Simulation summary

Task: estimate the hybrid DFT (HSE06) result for CoPd3Cu intermetallic [C2/m].
Answer: calculated band gap 0.0 eV

Task: estimate the hybrid DFT (HSE06) result for terbium magnesium indium chloride (TbMgInCl6) [P-31c] (remark: 4f levels left out).
Answer: calculated band gap 4.5 eV

Task: estimate the hybrid DFT (HSE06) result for magnesium zirconium nitride (Mg4ZrN4) [P-1].
Answer: calculated band gap 2.4 eV

Task: estimate the hybrid DFT (HSE06) result for silver cadmium gallium fluoride (Ag2CdGaF8) [P2/m].
Answer: calculated band gap 0.8 eV